First-principles data

compound	space group	system	theory	remark	result
a-Al2O3-coated a-InGaZnO4	-	In atom (bonded to 4 O at 2.08 to 2.29 Å and 1 In at 3.00 Å; 2.0 Å from the defect's centre; 6.0 Å into the amorphous InGaZnO4 from the other interface) at an O vacancy (charge 0; 6.4 Å into the amorphous InGaZnO4 from the interface) in a stack	HSE06 ΔSCF	atoms' shifts narrowly missed their lab check; one small model of the interface	In 3d binding energy shift relative to the average inside the defect-free amorphous InGaZnO4 -0.40 eV
Ni	No. 225	(7 -1 1)-oriented surface, unreconstructed (100) vicinal	RPBE on rescaled PBEsol geometries	not checked against measurements	E_vac − EF 4.59 eV
interstitial O in amorphous In-Ga oxide (In:Ga = 3:1)	-	at a site where it rests at charge 0 as a peroxide ion, with O bonded to In at 2.16 Å, In at 2.25 Å, In at 2.45 Å, and O bonded to Ga at 2.01 Å, In at 2.10 Å	r2SCAN	a learned potential made the glass; not checked against measurements, and a related check on crystals missed; one site in one model	charge-state transition level (0/2−) referenced to the VBM 0.74 eV
amorphous In-Ga-Zn-O (In:Ga:Zn = 2:3:1)	-	O atom (bonded to 2 Ga and 1 Zn at 1.83 to 1.94 Å), pristine, quenched model 6	r2SCAN with semicore states	such values missed their lab check; a learned potential made the glass	NQCC C_Q for ¹⁷O 5.46 MHz
clean Ru(0001) surface	-	band of the rock of CH3 bonded to Si (mixed with the rock of CH3 bonded to Ru and Si; the higher in wavenumber of 2 such; one mode per cell) at the reacting site before the step SiMe3* → SiMe2* + Me* (earlier: SiMe3(NMe2) dissociates at its bond to NMe2), simulation cell of 1.0 nm²	r2SCAN+rVV10	not checked against measurements	IR intensity per cell with the field normal to the surface 0.1 km/mol
aminated monoclinic HfO2(001), with 3.8 bridging NH2 and 3.8 bridging OH per nm²	-	F atom (in F2N; bonded to N; F-N 1.39 Å) of reacted NF3 (split into F2N (on N) and F (on Hf)), coverage 0.95 per nm²	r2SCAN+rVV10	the surface is metastable, as it has a lower form; other products may be lower	vertical distance above the highest heavy atom of the adsorbate-free surface 1.8 Å
[TiOF(OH)3]²⁻, H⁺/[TiF(OH)4]²⁻ couple in aqueous solution	-	-	ωB97M-V/C-PCM//B3LYP-D4 with no outer waters	the same calculation in ωB97M-V/SMD missed its lab check	standard-state reduction potential referenced to SHE -0.58 V
a-Al2O3-coated a-In3GaZn2O8	-	In atom (bonded to 4 O at 2.09 to 2.15 Å and 1 F at 2.24 Å; bonded to the added F; 0.7 Å into the amorphous Al2O3 from the interface) at an O vacancy with added F (charge +1; 1.2 Å into the amorphous In3GaZn2O8 from the interface) in a stack	PBEsol ΔSCF on HSE06 geometries	atoms' shifts narrowly missed their lab check; one small model of the interface; includes this model's interface dipole	In 3d binding energy shift relative to the average inside the defect-free amorphous In3GaZn2O8 1.05 eV; initial-state contribution to the In 3d core-level shift relative to the mean line position inside defect-free amorphous In3GaZn2O8 0.72 eV; screening contribution to the In 3d binding-energy shift with respect to the average inside the a-In3GaZn2O8 without the defect 0.33 eV
SiH4* dissociation into SiH3* and H* on Si-terminated Mo3Si(110) with 17.7 preadsorbed F atoms per nm²	-	A = 1.35 nm²	harmonic transition-state theory on rev-vdW-DF2	this method missed its lab check on clean surfaces' barriers; the surface itself rearranges; it may split as it lands; the barrier may be too high, as the path starts above the reactants' lowest state; the layer rearranges into a higher form than its reference, and a lower one may exist	200 °C forward rate constant, log10(k/s⁻¹) -14.3; 300 °C forward rate constant, log10(k/s⁻¹) -10.1; 400 °C forward rate constant, log10(k/s⁻¹) -7.1
Ta	Im-3m	interstitial S, under 1 bar of S2, if no compound forms	RPBE on rescaled r2SCAN geometries	not checked against measurements	common logarithm of the equilibrium S-to-host atom ratio in solid solution at 800 °C -2.6
the gas-phase protolysis NbCp(CO)4 + N2H4 → Nb(NH2NH)(CO)4 + CpH	-	-	ωB97X-D3(BJ)	-	entropy of activation at 298 K and 1 bar (singlet pathway, from separated reactants) -182.2 J/(mol K); vibrational zero-point component of Δ‡H on the singlet PES referenced to the separated reactants -9.0 kJ mol⁻¹
F-terminated Si(100)-(2×1) (one F per dimer atom)	-	one impact of a neutral 75 eV Ar atom, at normal incidence, aiming point 0.1 Å from the highest-lying atom (F), impact line 0.11 Å from F 1.5 Å higher than the top and 0.60 Å from Si at the top, slab temperature 0 K, depths taken below the host's highest atom, negative above it	r2SCAN molecular dynamics	the slab is thin for this impact; one trajectory, not a mean	projectile depth in the 0.7 fs snapshot -4.74 Å; projectile depth in the 4.1 fs snapshot -4.09 Å; projectile depth in the 7.5 fs snapshot -3.44 Å; projectile depth in the 11.1 fs snapshot -2.79 Å; projectile depth in the 14.5 fs snapshot -2.30 Å; projectile depth in the 16.4 fs snapshot -2.11 Å
ScSi(010) surface reaction cyclo[C(CH3)(SiI)CHCHCHCH](ad) → cyclo[C(CH3)(Si)CHCHCHCH](ad) + I(ad) (Sc/Si-terminated, axis convention c < a < b)	-	-	r2SCAN+rVV10//rev-vdW-DF2	the same calculation in rev-vdW-DF2 missed its lab check	activation energy (Ea) relative to the adsorbed reactant state 0.04 eV
short-circuited TiN(111)/AlN(0001)/TiN(111) capacitor with a wurtzite film and Ti-terminated electrodes	-	8 cation planes thick, rock-salt TiN strained to fit the film, abrupt single-domain model, with 1/3 N removed for each outermost cation at its top interface, at the top electrode	r2SCAN+rVV10	this method missed its lab check; sensitive to spin; includes any change in the interface's bonding	ΔφBn on switching P from pointing toward the electrode to pointing away from it -0.70 eV; effective screening length of the metal–ferroelectric interface -0.022 Å
reaction N2H4* → 2 NH2* on Mo(110) precovered with 1.1 PhMe per nm²	-	A = 1.75 nm²	harmonic transition-state theory on r2SCAN+rVV10//rev-vdW-DF2	the same calculation in rev-vdW-DF2 missed its lab check on clean surfaces' barriers; any barrier to entering the layer is left out	log10(reaction probability per collision from the gas) at 300 °C, site blocking by the layer ignored 0.0
rhombohedral AlF3	-	point defect Se_F	HSE06	the host's gap may be too narrow; not checked against measurements	charge-state transition level (3+/+) referenced to the VBM 3.18 eV; charge-state transition level (3+/+) under the CBM 7.36 eV; charge-state transition level (+/0) referenced to the VBM 4.40 eV; charge-state transition level (+/0) under the CBM 6.15 eV; charge-state transition level (0/−) referenced to the VBM 6.73 eV; charge-state transition level (0/−) under the CBM 3.81 eV
solid Al2(C9H14N2)2(Me)2 (C9H14N2 has SMILES CC(C)(C)[N-]Cc1ccc[n-]1)	-	molecular crystal, space group P21/c, 4 formula units per primitive cell	rev-vdW-DF2	-	crystal density 1.210 g cm⁻³; length of the unique-axis lattice vector 13.899 Å
Ru1 Ti1	No. 221	Y impurity, rich limits from the elemental reference phases or the onset of spontaneous vacancy formation, neglecting secondary compound phases	PBEsol on r2SCAN geometries	the same calculation in r2SCAN missed its lab check; may not be converged with the cell's size; this route is in doubt	activation energy for Ru-vacancy-mediated diffusion at equilibrium under Ru-rich conditions, referenced to the most stable site 10.02 eV; Q (V_Ru mechanism, equilibrium, Ti-rich, from the most stable site) 5.49 eV
(10-10) surface of LaCl3	-	reaction La(DME)* + 3 Cl* → La vacancy + LaCl3(DME)(g) (DME = 1,2-dimethoxyethane) at a top La atom (originally bonded to 8 Cl), cell area 1.96 nm²	RPBE//r2SCAN+rVV10	not checked against measurements	energy required for desorption of the etch product 1.03 eV
Si-doped InSb (F-43m, 9.0×10²⁰ cm⁻³, 6.25% of Sb sites substituted)	-	ordered neutral dopants, r2SCAN+rVV10 lattice parameters of the pristine host, spin-orbit coupling neglected	TASK on r2SCAN geometries	the same calculation in HSE06 missed its lab check	calculated Eg(doped) − Eg(undoped), taken between host-like band edges 0.020 eV
HfZrO4	Pc	Sr on Hf's site, polar orthorhombic phase, Hf and Zr in alternate (001) planes, charge -1, spin 1/2, about C1 symmetry, nucleus: Zr with 7 O at 2.03 to 2.29 Å, 4.01 Å from the atom with the most spin	HSE06	this charge is never the stable one	quadrupole interaction constant eQV_zz/h for zirconium-91 23.7 MHz; electric field gradient asymmetry parameter 0.51; spin-up minus spin-down electron count in the atom's Voronoi cell 0.009 electrons; local s-channel spin population (PAW-sphere projection) 0.002 electrons; l = 1 component of the spin population in the atom's PAW sphere 0.003 electrons; d-projected spin magnetization within the atom's PAW sphere 0.003 electrons
amorphous In-Ga-Zn-O (In:Ga:Zn = 1:2:1)	-	O atom (bonded to 2 In, 1 Ga and 1 Zn; 3.73 Å from the defect) at interstitial H (charge -1; as a hydroxyl; nearest metals Ga at 2.3 Å, Ga at 2.3 Å, Zn at 2.8 Å, Zn at 3.0 Å and In at 3.0 Å)	r2SCAN	not checked against measurements; a learned potential made the glass; metals trap two of the electrons, and in HSE06 such forms are almost never as stable as charge +1; includes a lasting rearrangement of the glass; without the cell's charged background, about 0.2 eV higher per unit of positive charge; with the core hole its sign may differ	initial-state contribution to the O 1s binding energy shift from the average over O atoms in the defect-free film 0.01 eV; initial-state O 1s core-level binding energy shift relative to the same atom in the defect-free structure 0.14 eV
zinc-blende SiGe	F-43m	Hg on Si's site, an ordered alloy, charge -1, spin 1/2, about Cs symmetry, nucleus: Hg with 4 Ge at 2.50 to 2.63 Å, part of the defect, 2.63 Å from the atom with the most spin	HSE06	sensitive to the k-mesh; the isotropic part lacks core polarization	Hg-199 hyperfine principal value with the smallest modulus -98.6 MHz; ¹⁹⁹Hg hyperfine tensor eigenvalue of intermediate absolute value -514 MHz; largest-magnitude principal value of the ¹⁹⁹Hg hyperfine tensor -521 MHz
bare (110) facet of GaSb	-	etch step (*Sb)2(*SbH)GaCl → the surface without it + GaCl(g) (GaCl leaving; once the site has reacted with 1 HCl), cell area 1.58 nm²	HSE06-D3(BJ)//r2SCAN+rVV10	not checked against measurements; it's only for a move to another site; the saddle may be that of another motion	activation energy 2.10 eV; activation energy of the reverse reaction, measured from the adsorbed products 0.91 eV; max_(i<j) (Ej − Ei) along the reaction path, including desorption 2.38 eV
hydroxylated rutile SnO2(110) (OH_t 4.7 nm⁻², OH_br 4.7 nm⁻²)	-	C atom (in C2H6Ga; bonded to 3 H and Ga; one of 2 alike) of the adsorbed product of the step O-H* + GaMe3 → O-GaMe2* + CH4, surface concentration Γ = 0.78 nm⁻²	HSE06 ΔSCF on r2SCAN+rVV10 geometries	not checked against measurements; the product may have lower forms	ΔBE(C 1s) vs. C bonded to 3 H and Ga in GaMe3(g) -0.93 eV
single H atom adsorbed on monolayer 1T-ZrS2	-	-	PBEsol	not checked against measurements	adsorption energy relative to the free atom (negative = bound) -1.824 eV
rutile GeO2	-	Al_Ge-N_O pair, charge +1, spin 1/2, about C1 symmetry, nucleus: Al with 5 O at 1.76 to 1.97 Å and 1 N at 1.89 Å, part of the defect, 1.89 Å from the atom with the most spin	HSE06	this charge is never the stable one; the isotropic part lacks core polarization	smallest-magnitude principal component of A(²⁷Al) -10.3 MHz; aluminum-27 A-tensor principal value ranked second by magnitude -15.9 MHz; ²⁷Al principal hyperfine constant Aii (largest in magnitude) -16.2 MHz
a single Zr adatom at an A step (with a square microfacet) of Ag(111)	-	-	transition-state theory on PBEsol with r2SCAN+rVV10's prefactor	the same calculation in r2SCAN+rVV10 missed its lab check on barriers; the adatom is metastable, as it's lower once it enters or rearranges the surface; functionals disagree on its spin; only a scale, as the barrier is under 3 kT	on-terrace surface-diffusion hopping rate per path at 25 °C 4.7e+11 s⁻¹; on-terrace surface-diffusion hopping rate per path at 100 °C 6e+11 s⁻¹; on-terrace surface-diffusion hopping rate per path at 250 °C 7.8e+11 s⁻¹; on-terrace surface-diffusion hopping rate per path at 400 °C 9e+11 s⁻¹
gaseous TiCl(OMe)3	-	name: chlorotrimethoxotitanium	binary-encounter-Bethe (BEB) theory on G0W0 levels//ωB97X-D3(BJ)	not checked against measurements	total cross section for ionization by electron impact at 100 eV 21.2 Å²; total cross section for ionization by electron impact at 200 eV 17.3 Å²; total cross section for ionization by electron impact at 500 eV 10.4 Å²; total cross section for ionization by electron impact at 1000 eV 6.38 Å²
Ge dangling-bond centre with two Ge and one Si neighbours near the interface of SiO2 and relaxed Si0.25Ge0.75(001)	-	0.5 Å into the Si0.25Ge0.75 from interface 2, total charge 0, reaction: Ge-H + HF → Ge-F + H2	r2SCAN + harmonic transition-state theory	one path at one site in one model; only H's modes are counted; no tunnelling; not checked against measurements	ratio of forward rate constants for H and D, kf(H)/kf(D), at 125 °C 3.3; ratio of forward rate constants for H and D, kf(H)/kf(D), at 400 °C 2.2
α-Al2O3(0001), hydroxylated, 15.3 bridging OH groups/nm²	-	reaction O-H* + Ni(iPr-amd)2 → O-Ni(iPr-amd)* + HiPr-amd (first ligand exchange; iPr-amd = N,N'-diisopropylacetamidinato), surface supercell of 1.37 nm²	transition-state theory on r2SCAN+rVV10	this method missed its lab check on barriers; a higher saddle may lie on the way; a spin crossing wasn't calculated; crowded by its periodic images; the products lie above the transition state	log k (base 10, s⁻¹) referenced to the adsorbed state, T = 100 °C 6.7; log k (base 10, s⁻¹) referenced to the adsorbed state, T = 200 °C 8.1; log k (base 10, s⁻¹) referenced to the adsorbed state, T = 300 °C 9.0; log k (base 10, s⁻¹) referenced to the adsorbed state, T = 400 °C 9.6
O_i point defect near the interface of a-Al2O3 on a-InGaZn4O7	-	host a-Al2O3, depth from interface 1: 0.1 Å, bonded neighbors: 2 O at q = +2, 2 Al and 3 Zn at q = -2	TASK	one site in one model; one charge is only metastable; the glass itself may hold the carrier; the defect moves or rebonds away from this site; not converged with the cell's size; the same calculation in HSE06 missed its lab check	0/-1 trap level above the valence band edge of amorphous InGaZn4O7 -0.14 eV